Task: estimate the r2SCAN+U+rVV10 result for K2TiF6 [P-3m1].
Answer: smallest principal effective mass of holes 6.97 mₑ, effective hole mass mh* along the direction of largest mass 12.15 mₑ, energy separation between the VBM and the opposite-spin valence band edge 0.00 eV and energy separation to the next band at the valence band maximum 0.14 eV